SiO2 (space group P3_121, trigonal) (α-quartz form, balanced biaxial tensile strain parallel to (0001), with Poisson relaxation along the normal) was studied in r²SCAN (remark: past the peak, where the crystal may have given way; past the first instability in r2SCAN), where its volume change (at 40% biaxial strain) equals 15.8 %. Cu (space group Fm-3m, cubic) (pure shear stress on the (001) plane in the [100] direction) was studied in r²SCAN, where its volume change (at 1.4% shear strain) equals 0.0 %, its volume change (at 3.5% shear strain) equals 0.1 %, its volume change (at 7% shear strain) equals 0.4 %, its volume change (at 8.8% shear strain) equals 0.6 %, its volume change (at 10.5% shear strain) equals 0.8 % and its volume change (at 11.2% shear strain) equals 0.9 %. WSi2 (space group I4/mmm, tetragonal) (C11b phase, strained along the (100) normal, no lateral cell relaxation) was studied in r²SCAN (remark: past the first instability in r2SCAN), where its volume change (at 18% tensile strain) equals 18.0 %, its volume change (at 21% tensile strain) equals 21.0 %, its volume change (at 24% tensile strain) equals 24.0 % and its volume change (at 27% tensile strain) equals 27.0 %. Ta (space group Im-3m, cubic) (under uniaxial strain perpendicular to (100), in-plane lattice parameters fixed) was studied in r²SCAN, where its volume change (at 1.2% tensile strain) equals 1.2 %, its volume change (at 3% tensile strain) equals 3.0 %, its volume change (at 6% tensile strain) equals 6.0 %, its volume change (at 9% tensile strain) equals 9.0 %, its volume change (at 12% tensile strain) equals 12.0 % and its volume change (at 15% tensile strain) equals 15.0 %. RuAl (space group Pm-3m, cubic) (under uniaxial strain perpendicular to (111), in-plane lattice parameters fixed) was studied in r²SCAN (remark: run without spin, though a magnetic state lies lower at the highest stress), where its volume change (at 1.2% tensile strain) equals 1.2 %, its volume change (at 3% tensile strain) equals 3.0 %, its volume change (at 6% tensile strain) equals 6.0 %, its volume change (at 9% tensile strain) equals 9.0 %, its volume change (at 12% tensile strain) equals 12.0 % and its volume change (at 15% tensile strain) equals 15.0 %. Within r²SCAN, Rh (space group Fm-3m, cubic) (pure shear stress on the (110) plane in the [001] direction) (remark: run without spin, though a magnetic state lies lower at the highest stress) is found to have a volume change (at 1.4% shear strain) of 0.0 %, a volume change (at 3.5% shear strain) of 0.1 %, a volume change (at 7% shear strain) of 0.5 % and a volume change (at 10.5% shear strain) of 1.1 %. Within r²SCAN, an ordered alloy with Bi on 1 of 16 Si sites in Si (space group Fd-3m, cubic) (Si15Bi (F-43m), uncharged cell, pure shear stress on (111) along [11-2], other stresses zero) is found to have a volume change (at 21% shear strain) of -1.4 %, a volume change (at 24.5% shear strain) of -1.9 %, a volume change (at 28% shear strain) of -2.6 %, a volume change (at 31.5% shear strain) of -3.3 %, a volume change (at 35% shear strain) of -4.1 % and a volume change (at 38.5% shear strain) of -5.0 %. Within r²SCAN, an ordered alloy with Sc on 1 of 2 Ga sites in GaN (space group P6_3mc, hexagonal) (wurtzite phase, neutral GaScN2 cell with P3m1 symmetry, Sc ordered in complete (0001) layers, under uniaxial tensile stress along [0001]) is found to have a volume change (at 1% tensile strain) of 0.4 %, a volume change (at 2.5% tensile strain) of 1.0 %, a volume change (at 5% tensile strain) of 2.1 %, a volume change (at 7.5% tensile strain) of 3.3 %, a volume change (at 10% tensile strain) of 4.7 % and a volume change (at 12.5% tensile strain) of 6.3 %. An ordered alloy with Sn on 1 of 8 Al sites in AlN (space group P6_3mc, hexagonal) (wurtzite phase, neutral Al7SnN8 cell with P3m1 symmetry, sheared on the (10-10) plane in the [-12-10] direction, all other stresses relaxed to zero) was studied in r²SCAN (remark: run without spin, though a magnetic state lies lower at the highest stress), where its volume change (at 1.4% shear strain) equals -0.2 %, its volume change (at 2.4% shear strain) equals -0.2 %, its volume change (at 3.5% shear strain) equals -0.3 %, its volume change (at 7% shear strain) equals -0.4 %, its volume change (at 10.5% shear strain) equals -0.6 % and its volume change (at 14% shear strain) equals -0.8 %. Ge (space group Fd-3m, cubic) (pure shear stress on the (110) plane in the [001] direction) was studied in r²SCAN, where its volume change (at 21% shear strain) equals 1.9 %, its volume change (at 24.5% shear strain) equals 2.4 %, its volume change (at 28% shear strain) equals 3.3 % and its volume change (at 31.5% shear strain) equals 4.2 %. CoSi2 (space group Fm-3m, cubic) (CaF2-type, tensile loading along [100] at a fixed hydrostatic tensile stress of 2 GPa, remaining stresses relaxed, σ and ε referenced to the hydrostatic state) was studied in r²SCAN (remark: run without spin, though a magnetic state lies lower at the highest stress), where its volume change (at 1% tensile strain) equals 0.2 %, its volume change (at 2.5% tensile strain) equals 0.6 %, its volume change (at 5% tensile strain) equals 1.2 %, its volume change (at 7.5% tensile strain) equals 1.9 %, its volume change (at 10% tensile strain) equals 2.6 % and its volume change (at 12.5% tensile strain) equals 3.3 %. ZrN (space group Fm-3m, cubic) (pure shear stress on the (111) plane in the [11-2] direction) was studied in r²SCAN, where its volume change (at 21% shear strain) equals 3.5 % and its volume change (at 24.5% shear strain) equals 4.8 %. TaN (space group P-6m2, hexagonal) (WC-type, uniaxial tension along [10-11], other stress components relaxed) was studied in r²SCAN, where its volume change (at 12.5% tensile strain) equals 7.0 %, its volume change (at 13.8% tensile strain) equals 7.5 % and its volume change (at 15% tensile strain) equals 7.9 %. Within r²SCAN, LiTaO3 (space group R3c, rhombohedral) (LiNbO3-type, uniaxial tension along [2-1-13], other stress components relaxed) is found to have a volume change (at 1% tensile strain) of 0.5 %, a volume change (at 2.5% tensile strain) of 1.2 %, a volume change (at 5% tensile strain) of 2.6 %, a volume change (at 7.5% tensile strain) of 4.1 %, a volume change (at 8.8% tensile strain) of 5.1 % and a volume change (at 10% tensile strain) of 6.2 %. Al (space group Fm-3m, cubic) (pure shear stress on the (111) plane in the [-1-12] direction) was studied in r²SCAN (remark: past the first instability in r2SCAN), where its volume change (at 17.5% shear strain) equals 2.6 %, its volume change (at 21% shear strain) equals 3.6 %, its volume change (at 22.6% shear strain) equals 4.1 %, its volume change (at 24.5% shear strain) equals 4.8 % and its volume change (at 28% shear strain) equals 6.0 %. NiAl (space group Pm-3m, cubic) (stretched along [211], otherwise unconstrained) was studied in r²SCAN, where its volume change (at 21.9% tensile strain) equals 6.2 %, its volume change (at 22.5% tensile strain) equals 6.3 %, its volume change (at 23.8% tensile strain) equals 6.3 % and its volume change (at 25% tensile strain) equals 6.2 %.